## Cl-covered Mo(110) (0.9 Cl atoms per nm² on the terrace), etch step *MoO2Cl + *Cl → MoO2Cl2(g) (the Mo is an adatom, and takes Cl from the terrace), A = 1.12 nm² per surface cell
RPBE//r2SCAN+rVV10 results
remark: not checked against measurements; a higher saddle may lie on the way
reaction barrier: 0.76 eV
Ea,rev (from the adsorbed products): 0.03 eV
max_(i<j) (Ej − Ei) along the reaction path, including desorption: 3.35 eV

## Cu2O(100) with 5.6×10¹⁴ cm⁻² bridging OH (copper native oxide model), reaction [C2H5O]* + Ru(EtCp)2 → EtCp* + [C2H5O]Ru(EtCp) (Ru(EtCp)2 = bis(ethylcyclopentadienyl)ruthenium) at a full inhibitor layer of ethanol (bound by EtOH + OH* → C2H5O* + H2O; 5.6 per nm²), less one molecule per cell,, slab cell with a surface area of 1.43 nm²
HSE06-D3(BJ)//r2SCAN+rVV10 results
remark: not checked against measurements; from a constrained structure, not a true saddle
energy of the transition state with respect to the separated reactants: 4.22 eV
reaction barrier from the adsorbed state: 5.01 eV

## magnesium-doped Hf0.5Zr0.5O2 in the polar Pca2_1 phase, Mg on 3.12% of cation sites with compensating V_O on 1.56% of O sites, (001)-oriented film at -2% biaxial strain, single Zr16Hf15MgO63 special quasirandom structure, lowest unconstrained polarization-switching path found for 32 formula units
DFT-LDA results
remark: not checked against measurements; the path passes a structure below both polar states
ferroelectric switching barrier: 30.4 meV per formula unit

## Ba5Al5Pb [#187], at the r2SCAN equilibrium geometry
HSE06 hybrid DFT results
product of bulk resistivity and electron mean free path for current along a, with constant mean free path: 45.9 ×10⁻¹⁶ Ω m²
c-axis ρ₀λ figure of merit in the constant-mean-free-path approximation: 56.5 ×10⁻¹⁶ Ω m²
product of bulk resistivity and electron mean free path ρ0λ (constant λ, conductivity averaged over directions): 49.0 ×10⁻¹⁶ Ω m²

## α-cristobalite SiO2(101) at a surface fluorine density of 4.9 nm⁻², ligand transfer F* + BBr3 → Br* + BFBr2, which hands Br to a top Si atom (originally bonded to 3 O and 1 F), A = 1.63 nm² per surface cell
rev-vdW-DF2//r2SCAN+rVV10 results
remark: not checked against measurements
adsorption energy E_ads prior to reaction, with negative values for exothermic adsorption: -0.29 eV
reaction energy ΔE = E(separated products) − E(separated reactants): -0.09 eV
energy of reaction from the isolated reactants to the adsorbed products, without desorption: -0.38 eV
ΔE_des of the gaseous product: 0.28 eV

## CH2NH* ⟶ CHNH* + H* at the Si-terminated (011) facet of IrSi (lattice constants b < a < c)
r2SCAN+rVV10//rev-vdW-DF2 results
remark: the same calculation in rev-vdW-DF2 missed its lab check
activation energy from the adsorbed reactant: 0.43 eV
saddle-point energy with respect to the gaseous reactant: -1.54 eV

## the reaction Mo(N(CH3)2)(NH)* + H* → Mo(NH)* + HN(CH3)2* on Mo/N-terminated β-Mo2N(001)
harmonic transition-state theory on r2SCAN+rVV10//rev-vdW-DF2 results
remark: the same calculation in rev-vdW-DF2 missed its lab check on barriers; the program warned about an electronic state; the saddle is only one stage's, and another may be higher; a much lower path may exist; DFT didn't follow the whole path
base-10 logarithm of the per-site reverse rate constant in s⁻¹ at 300 °C and unit coverages: 6.6

## amorphous HfO2 with 6.7×10¹⁴ OH/cm², reaction C4H12NOSi* + H* → C4H13NOSi at a full inhibitor layer of bis(dimethylamino)dimethylsilane (bound by SiMe2(NMe2)2 + H* → SiC4H12N* + C2H7N; 1.7 per nm²), slab cell with a surface area of 1.19 nm²
transition-state theory on rev-vdW-DF2//r2SCAN+rVV10 results
remark: r2SCAN+rVV10 missed its lab check on layers' densities and losses; one patch of a glass that a learned potential made
Arrhenius Ea of the forward reaction at 250 °C: 1.01 eV
base-10 logarithm of the forward rate constant in s⁻¹ at 250 °C: 1.6
log10 of the backward rate constant (s⁻¹) at 250 °C: 12.9
EA (Arrhenius) for volatile product desorption at 250 °C: 1.31 eV
log10 k_des (k_des in s⁻¹) for the gaseous product at 250 °C: 7.6

## In-Ga-Zn oxide (amorphous, 3:1:2 metal atomic ratio), Ga atom (bonded to 5 O; 2.79 Å from the defect) at interstitial H (charge +1; as a hydroxyl; nearest metals Zn at 2.2 Å, Ga at 2.5 Å, Ga at 2.8 Å, Zn at 2.8 Å and In at 3.0 Å)
HSE06 on r2SCAN geometries results
remark: such values missed their lab check; a learned potential made the glass
⁷¹Ga quadrupole coupling C_Q (eQV_zz/h): -16.7 MHz

## aqueous cleavage of the Ge-Ge bond of Ge(GeH3)(OH)2-GeH3 (a cluster model of germanium) by HF with HCl, 3 additional explicit water molecules, 1 M preassociated etchant, associative pathway
ωB97M-V/C-PCM//B3LYP-D4 results
remark: this method missed its lab check
Gibbs free energy of association of the separated reactants into the reactant complex at 25 °C: 13.5 kJ/mol
free energy of TS1 with respect to the isolated reactants at 25 °C (Ge–F formation with 3 H transfers): 12.2 kJ/mol
Gibbs free energy of the first intermediate (adduct) relative to the separated reactants at 25 °C: -5.6 kJ/mol
G(TS2) − G(separated reactants) for Ge–Ge breaking with 2 H transfers at 25 °C: 146.7 kJ/mol
Gibbs free energy of the second intermediate (bond cleaved, new group on the central atom) relative to the separated reactants at 25 °C: 135.9 kJ/mol
Gibbs energy ΔG of transition state 3 (involving 2 hydrogen transfers) at 25 °C referenced to the reactants at infinite separation: 139.7 kJ/mol

## In-Ga-Zn oxide (amorphous, 10:1:1 metal atomic ratio), Zn atom (neighbours O at 1.96, 2.04, 2.07, 2.07 and 2.39 Å; nearest metal In at 2.97 Å; 2.18 Å from the defect) at interstitial H (charge +1; as a hydroxyl; nearest metals Zn at 2.2 Å, In at 2.5 Å, In at 2.6 Å, In at 2.7 Å and In at 2.9 Å)
HSE06 on r2SCAN geometries results
remark: such values missed their lab check; a learned potential made the glass
⁶⁷Zn NMR quadrupolar coupling parameter C_Q: -16.3 MHz
EFG asymmetry parameter η: 0.22

## gaseous IrClBr3, name: tribromochloroiridium
binary-encounter-Bethe (BEB) theory on Hartree-Fock orbitals with an ωB97M-V threshold results
remark: not checked against measurements; its ionization threshold is unsure; Hartree-Fock's electronic state may differ from DFT's; a ground state's spin is unsure
kiz (Maxwellian, Te = 2 eV): 4.5e-16 m³/s
kiz (Maxwellian, Te = 3 eV): 3.9e-15 m³/s
kiz (Maxwellian, Te = 5 eV): 2.6e-14 m³/s
kiz (Maxwellian, Te = 10 eV): 1.4e-13 m³/s

## gas-phase dissociative ionization e⁻ + Y(OMe)3 → Y(OMe)2 + OCH3⁺ (rearranged) + 2 e⁻
PBE0-D3(BJ)//ωB97X-D3(BJ) results
remark: not checked against measurements
reaction threshold energy from thermochemistry at 0 K: 11.85 eV

## wurtzite BeO [#186], phosphorus-on-oxygen substitution, net charge -1 per defect, number density 1 x 10^20/cm^3, scattering by free charge carriers excluded
PBEsol (partly with r2SCAN force constants) + T-matrix and Boltzmann transport results
remark: the same calculation in r2SCAN missed its lab check on dopants that give free carriers; the change in the bonds probably reaches beyond the atoms calculated
mean phonon-defect scattering rate at 3 THz (mass perturbation only): 0.16 ns⁻¹
mean phonon-defect scattering rate at 4 THz (mass perturbation only): 0.57 ns⁻¹
mean phonon-defect scattering rate at 6 THz (mass perturbation only): 4.2 ns⁻¹
mean phonon-defect scattering rate at 8 THz (mass perturbation only): 25 ns⁻¹
mean phonon-defect scattering rate at 12 THz (mass perturbation only): 36 ns⁻¹
mean phonon-defect scattering rate at 16 THz (mass perturbation only): 42 ns⁻¹

## Si2H6 adsorbed on bare monoclinic ZrO2(-111), coverage 0.75 per nm², reacted: split into SiH3 (on O) and SiH3 (on Zr), 1 Si-Si bond opened
HSE06-D3//r2SCAN+rVV10 results
remark: not checked against measurements; other products may be lower
reactive adsorption energy from the gas (negative if exothermic): -1.65 eV

## 3C-GaP, yttrium-on-gallium substitution, with 1 × 10²⁰ cm⁻³ of charge-neutral defects
PBEsol (partly with r2SCAN force constants) + T-matrix and Boltzmann transport results
remark: the same calculation in r2SCAN missed its lab check; from a small supercell, whose images affect the defect strongly
lattice thermal conductivity at 300 K with defect scattering from the mass difference only: 83.5 W m⁻¹ K⁻¹
lattice thermal conductivity at 300 K with defect scattering from force-constant changes only: 31.2 W m⁻¹ K⁻¹

## isolated neutral C–Ar atom pair, lowest electronic state found, relative to the separated-atom limit
scalar-relativistic r2SCAN results
remark: not checked against measurements
E_int at R = 0.8 Å: 74.22 eV
E_int at R = 0.9 Å: 44.17 eV
E_int at R = 1 Å: 26.36 eV
E_int at R = 1.1 Å: 15.91 eV
E_int at R = 1.2 Å: 9.757 eV
E_int at R = 1.3 Å: 6.104 eV

## SF6 on Si(110) terminated by one H atom per surface Si atom, non-dissociative adsorption, θ = 0.80 nm⁻²
r2SCAN+rVV10 results
remark: not checked against measurements
Ead (negative values indicate attraction to the surface): -0.18 eV

## (2×2)-O_fcc/Ir(111) at θ_O = 0.25, C atom (bonded to H, 2 C and Ru; one of 7 alike) of intact adsorbed Ru(EtCp)2, adsorbate coverage of 0.98 per nm²
r2SCAN+rVV10 results
remark: partly dissociated, with a bond stretched by over 18%
C-H bond distance: 1.08 Å
shortest C-C bond distance: 1.42 Å
upper end of the C–C bond-length range: 1.43 Å
C-Ru bond distance: 2.20 Å
vertical distance above the highest heavy atom of the adsorbate-free surface: 3.4 Å

## gas-phase ion-pair formation e⁻ + Te(OMe)2 → Te(OMe)⁻ + OCH3⁺ (rearranged) + e⁻
r2SCAN-D4//ωB97X-D3(BJ) results
remark: not checked against measurements
reaction threshold energy from thermochemistry at 0 K: 7.80 eV

## N on O's site in amorphous In-Ga-Zn oxide (In:Ga:Zn = 1:1:2), at an O site originally bonded to Ga at 1.79 Å, Ga at 1.85 Å, Zn at 1.94 Å
DD-PBE0 results
remark: a learned potential made the glass; not checked against measurements, and a related check on crystals missed; a single hole may be bound too weakly; one site in one model
E_CBM - E(+1/0): 1.12 eV
E_CBM - E(0/−1): 1.50 eV
E(+1/0) - E_VBM: 2.39 eV
E(0/−1) - E_VBM: 2.00 eV

## one N atom replacing one Al atom 2.9 Å under the Al-terminated (100) face of NiAl, N displaced from the lattice site after relaxation
rev-vdW-DF2 results
remark: run without spin, though it may be magnetic; a host atom moved far off its site; metastable, as a structure with a displaced host atom lies lower
perpendicular height of nitrogen measured from the outermost atoms of the clean surface: -2.51 Å
shift of N from its lattice site: 1.98 Å
nearest N–Al separation: 1.94 Å
nearest N–Ni separation: 1.96 Å
Bader charge on N: -2.09 e
Δr_max (host atoms): 1.40 Å

## gas-phase reaction Hf(MeCp)2(CH3)2 + SiH3NHSiH3 → Hf(N(SiH3)2)(MeCp)2(CH3) + CH4, second reactant: a molecular model of an imide bridge; surface modeled: silicon nitride
transition-state theory with Eckart tunneling on PBE0-D3(BJ)//ωB97X-D3(BJ) results
remark: not checked against measurements
log₁₀ of the rate coefficient in cm³ molecule⁻¹ s⁻¹ at 100 °C in the high-pressure limit: -24.6
log₁₀ of the rate coefficient in cm³ molecule⁻¹ s⁻¹ at 200 °C in the high-pressure limit: -23.1
log₁₀ of the rate coefficient in cm³ molecule⁻¹ s⁻¹ at 300 °C in the high-pressure limit: -22.1
log₁₀ of the rate coefficient in cm³ molecule⁻¹ s⁻¹ at 400 °C in the high-pressure limit: -21.4

## RuO4* → RuO3* + O* on Ru(10-15)
rev-vdW-DF2 results
remark: it probably has a faster way to split
Ru-O separation at the saddle point for the dissociating bond: 2.46 Å
abs(ν_imag) at the TS, rigid slab: 170 cm⁻¹
Bader charge on the adsorbate in the transition state (net): -2.25 e
ΔZPE‡ (forward): -0.02 eV